Simulation summary

With optB88-vdW//rev-vdW-DF2, we obtain for the surface step CH2CHCH2* + O* → CH2CHCH* + OH* on the (100) face of rhodium (remark: not checked against measurements) a reaction energy relative to isolated adsorbed species, without coadsorbate interactions of -0.11 eV.
Calculations on the elementary step cyclo[CH2CH2CH2CH2CH2CH]* → cyclo[CH2CH2CH2CH2CHCH]* + H* on the Ir(100) surface with RPBE//rev-vdW-DF2 (remark: not checked against measurements) yield a reaction energy relative to isolated adsorbed species, without coadsorbate interactions of -0.44 eV.
With r2SCAN+rVV10, we obtain for the reaction O-H* + O-AlMe(OiPr)* → (O)2Al(OiPr)* + CH4 (later ligand exchange; following O-H* + AlMe2(OiPr) → O-AlMe(OiPr)* + CH4; the grafted Al is bonded to one O and one OH of the surface) on OH-terminated α-Al2O3(0001) with a bridging-OH coverage of 15.3 per nm² (1.37 nm² cell) (remark: not checked against measurements) a reaction energy to separated products at the most favorable site found of -1.33 eV.
Calculations on the reaction O-H* + O-Nb(NtBu)(NEt2)2* → (O)2Nb(NtBu)(NEt2)* + HNEt2 (later ligand exchange; following O-H* + Nb(NtBu)(NEt2)3 → O-Nb(NtBu)(NEt2)2* + HNEt2; the grafted Nb is bonded to one O of the surface) on a-SiO2 at a surface coverage of 4.1 OH/nm² (1.45 nm² cell) with r2SCAN+rVV10 (remark: not checked against measurements; may be largely strain; one patch of a glass that a learned potential made) yield an energy of reaction including desorption of the gaseous product of 0.22 eV, an E_adsorbed products − E_reactants, before desorption of -0.37 eV and a desorption energy of the gas-phase product of 0.59 eV.
With RPBE//rev-vdW-DF2, we obtain for the elementary step CH3CHCHC(CH3)O* + * → CH3CCHC(CH3)O* + H* on Ni2Al3(10-11) with Al termination (remark: not checked against measurements) a reaction energy relative to isolated adsorbed species, without coadsorbate interactions of 0.51 eV.
With r2SCAN+rVV10//rev-vdW-DF2, we obtain for the dissociation of adsorbed CH3OH into adsorbed CH2OH and H on Cl-precovered Mo(110) (8.9 Cl atoms per nm²) (1.12 nm² cell) (remark: not checked against measurements; the layer rearranges into a higher form than its reference, and a lower one may exist) a reaction energy relative to isolated adsorbed species, without coadsorbate interactions of 0.88 eV.
Calculations on the surface reaction SiHF_ads → SiH_ads + F_ads on Ti5Si3(0001), Si/Ti termination with rev-vdW-DF2 (remark: not checked against measurements; the program warned about an electronic state) yield a reaction energy relative to isolated adsorbed species, without coadsorbate interactions of -0.95 eV.
Calculations on the etch step (*Ge)(*GeH)(*Si)SiH → the surface without it + SiH2(g) (SiH2 leaving, with its neighbour's H) on Si0.5Ge0.5(100)-(2×1), with one H on each dimer atom (at the Si that starts bonded to H at 1.49, Si at 2.36, Ge at 2.40 and Ge at 2.45 Å, whose 2.40 Å bond breaks, whose 2.36 Å bond breaks, whose 2.45 Å bond breaks, 1.22 nm² cell) with rev-vdW-DF2//r2SCAN+rVV10 (remark: r2SCAN+rVV10 missed its lab check on desorption; for the first to leave a perfect terrace; one random arrangement of the alloy; other bonds change too) yield a ΔE for the reaction giving separated products of 4.93 eV.
With HSE06-D3(BJ)//r2SCAN+rVV10, we obtain for the reaction Ga(CH3)3(g) → Ga(CH3)2* + CH3* (dissociative adsorption; Ga(CH3)2 goes to the N atom and CH3 to the Al atom) at two top atoms that face each other across a trough (bare Al and bare N) on clean AlN(10-10) (1.23 nm² cell) (remark: not checked against measurements) a reaction energy from separated reactants to product of -2.77 eV.
Calculations on the reaction Cu(P(CH3)3)(Cp)* → Cu(P(CH3)3)* + (Cp)* on Al/Cu-terminated θ-CuAl2(101) with r2SCAN+rVV10//rev-vdW-DF2 (remark: this method puts whole depositions too far uphill; a bond is so stretched that an adsorbate may be little more than its pieces) yield a reaction energy relative to isolated adsorbed species, without coadsorbate interactions of -1.16 eV.
With HSE06-D3(BJ)//r2SCAN+rVV10, we obtain for the etch step *La + *OH + HF(g) → *La-F + H2O(g) (HF turning OH into H2O; once the site has reacted with 1 HF) on h-La2O3(0001), bare (1.20 nm² cell) (remark: not checked against measurements; other bonds change too) a reaction energy E_rxn (separated reactants to separated products, best of the sites sampled) of -0.77 eV.
Calculations on the etch step (*N)2TiF2 + HF(g) + H2O(g) → (*N)TiF3 + *NH + H2O(g) (HF breaking the Ti-N back bond, with H2O as the proton's relay; once the site has reacted with 1 HF; Ti in place of the reacting Si atom; the site also has a dative bond to *NH2) on β-Si3N4(0001) with surface densities of 6.0 NH2/nm² and 6.0 NH/nm² (1.50 nm² cell) with RPBE//r2SCAN+rVV10 (remark: not checked against measurements) yield an overall reaction energy, separated reactants to separated products of -0.17 eV and an energy of the adsorbed products relative to the separated reactants, before desorption of -0.37 eV.